Simulation summary

Task: estimate the DD-r2SCAN result for substitutional Sb on the Si site in beta-silicon nitride (spin magnetic moments of 1 and 0 μB in charge states 0 and -1, respectively, metastable in charge state 0) (remark: it has rearranged away from the named sites; one charge is never the lowest (negative U); such values missed their lab check).
Answer: emission width at 0 K (electron capture at charge 0) 0.69 eV and emission width at 0 K (hole capture at charge -1) 0.66 eV

Q: What does HSE06 give for substitutional Nb on the Hf site in m-hafnia (N↑ − N↓ equivalent to 0 μB at q = +1 and 1 μB at q = 0) (remark: such values missed their lab check)?
A: The emission width at 0 K (electron capture at charge +1) is 0.57 eV.